[DD-PBE0 on HSE06 geometries] α-quartz SiO2 (space group P3221), Ir on Si's site, charge -2, spin 1/2, about C1 symmetry: total spin population on the Ir atoms = 0.83 electrons, total spin population on the O atoms = 0.17 electrons, total spin population on the Si atoms = 0.00 electrons